Simulation summary

With r²SCAN ΔSCF, we obtain for a Ru atom occupying a Ga lattice site in zinc-blende GaAs (charge +1, atom: Ga with 4 As at 2.45 to 2.50 Å, 4.0 Å from the defect) (remark: such values missed their lab check, which had only other elements; one k-point can split like atoms by about 0.3 eV) a binding-energy shift of the Ga 2p photoemission peak from its position in the defect-free material of 0.15 eV, an initial-state contribution to the Ga 2p core-level shift relative to the perfect crystal of 0.20 eV and a final-state term of the Ga 2p CLS (referenced to the defect-free bulk) of -0.05 eV. Calculations on an H atom (neighbours Ga at 1.65 Å (which has 3 O), In at 1.88 Å (4 O); nearest O at 2.72 and 2.77 Å) at an O vacancy holding two H (charge +1; as two H on metals; the missing O was bonded to 2 In and 1 Ga; nearest metals Ga at 1.7 Å, In at 2.1 Å, Zn at 3.1 Å, In at 3.3 Å and Zn at 3.3 Å) in amorphous phase of In-Ga-Zn-O with 5:1:6 cation stoichiometry with HSE06 on r²SCAN geometries (remark: a learned potential made the glass; the structure isn't a minimum in HSE06; this form is never the stable one in HSE06) yield a site-projected s spin magnetisation (PAW sphere) of 0.001 electrons.